Computed values

- MoSSe (space group P3m1, trigonal), two-dimensional crystal, 1L: SCAN (remark: doubtful: it includes the strain energy of another functional's geometry) E_f -0.80 eV/atom
- CsRbLi4I6 (space group C2/m, monoclinic): MACE-MPA-0 (machine-learned potential) E_f -1.44 eV/atom
- SiO2 (space group P6_222, hexagonal): PBEsol (remark: doubtful: it includes the strain energy of another functional's geometry) E_f -2.87 eV/atom; vs experiment: SiO2 (alpha quartz, P3121): formation enthalpy -910.94 kJ/mol
- ZrNbN2 (space group P-6m2, hexagonal): LDA (remark: doubtful: it includes the strain energy of another functional's geometry) E_f -1.81 eV/atom
- CdBrI (space group P3m1, trigonal): PBE+D3 E_f -0.93 eV/atom
- Ti4Al2CN (space group P-3m1): PBEsol E_f -1.03 eV/atom
- ThB12 (space group Fm-3m, cubic): rVV10 (remark: doubtful: it includes the strain energy of another functional's geometry) E_f -0.22 eV/atom
- HfSSe (space group P3m1, trigonal): PBE+D3(BJ) E_f -1.52 eV/atom
- MnCoPt3Ni3 (space group P4mm, tetragonal): AM05 (remark: doubtful: it includes the strain energy of another functional's geometry) E_f -0.07 eV/atom
- TiW5 (space group Cmmm, orthorhombic): PBE E_f -0.06 eV/atom
- Nb4C2PS (space group P-6m2, hexagonal): PBE E_f -0.85 eV/atom
- Ca3NAs (space group Pnma, orthorhombic): rev-vdW-DF2 (remark: doubtful: it includes the strain energy of another functional's geometry) E_f -1.23 eV/atom